Calculated properties

* a free-standing (100) film of 8 cation layers cut from tetragonal (P42/nmc) Hf0.5Zr0.5O2, indexed on a 3.6 × 3.6 × 5.2 Å cell, Hf and Zr in alternate planes, with 3 × (O replaced by NH) on each face per 37 Å² cell: HSE06 on r2SCAN+rVV10 geometries (remark: not checked against measurements; it may have no barrier to the lower form; rough, as the bare film leaves this phase; only metastable) reaction energy relative to the bare film per O replaced by NH, with NH3 consumed and H2O released (negative if favorable) 1.110 eV
* a free-standing (011) film of 4 cation layers cut from polar orthorhombic (Pca21) ZrO2, polar axis c, with 1 × (F⁻ added on the positive face and O replaced by F on the negative face) per 38 Å² cell: one-shot HSE06 on r2SCAN+rVV10 orbitals and geometries (remark: not checked against measurements; rough, as the bare film leaves this phase) reaction energy per pair of surface charges added to the bare film, consuming HF and releasing H2O (negative = favorable) -1.628 eV
* Pca2_1 HfO2 (001) slab in vacuum (6 cation layers), c as polar axis, positive polar surface decorated with F⁻ and negative one with H⁺, areal density 1 per 26 Å² each: HSE06 on r2SCAN+rVV10 geometries (remark: not checked against measurements; rough, as the bare film leaves this phase) HF adsorption energy per pair of charges placed on the faces, relative to the clean slab (negative if exothermic) -0.596 eV
* (0001) slab in vacuum with 3 cation layers cleaved from bulk wurtzite ZnO (space group P6_3mc), adsorption of OH⁻ at the positive polar face and H⁺ at the opposite face, each at an areal density of 2 per 36 Å², 2×2 cell: PBEsol on r2SCAN+rVV10 geometries (remark: not checked against measurements; rough, as the bare film leaves this phase) H2O adsorption energy per pair of charges placed on the faces, relative to the clean slab (negative if exothermic) -1.033 eV